Simulation summary

Task: estimate the PBE result for orthorhombic TiIr2NbO8 (#65).
Answer: formation energy -1.81 eV per atom

Q: What does PBEsol give for rhombohedral ordered Ga0.2Al0.8As (#160)?
A: The formation energy is -0.41 eV per atom.

Task: estimate the PBE result for hexagonal GeTiO4 (#186).
Answer: formation energy -2.33 eV per atom

Q: What does BLYP give for rhombohedral GaAlO3 (#148) (remark: doubtful: it includes the strain energy of another functional's geometry)?
A: The formation energy is -2.43 eV per atom.

Task: estimate the PBE result for monoclinic Sc5In2N7 (#12) (C2/m chemical order, 33% hetero-pairs).
Answer: formation energy -1.23 eV per atom

Task: estimate the PBE result for 2H-SiC (P63mc) (started as wurtzite).
Answer: formation energy -0.27 eV per atom
When SiC (3C, F-43m) is measured, the formation enthalpy is -62.7 kJ/mol (298 K).

Q: What does PET-OMat-S (machine-learned potential) give for monoclinic Ti3CuAl2 (#10)?
A: The formation energy is -0.29 eV per atom.

Task: estimate the PBE result for rhombohedral cadmium metastannate (#155).
Answer: formation energy -1.38 eV per atom

Task: estimate the LAK result for orthorhombic NiCu2Al3 (#42) (remark: doubtful: it includes the strain energy of another functional's geometry).
Answer: formation energy -0.09 eV per atom

Task: estimate the LDA result for orthorhombic ordered ZrGe0.5Si0.5O4 (#35) (remark: doubtful: it includes the strain energy of another functional's geometry).
Answer: formation energy -3.05 eV per atom

Task: estimate the PBE result for orthorhombic ordered In0.25Al0.75As0.75Sb0.25 (#46) (remark: doubtful: it includes the strain energy of another functional's geometry).
Answer: formation energy -0.32 eV per atom

Q: What does LDA give for Cr3Si (Pm-3n)?
A: The formation energy is -0.39 eV per atom.
As measured, it has a formation enthalpy of -141.5 kJ/mol (298 K).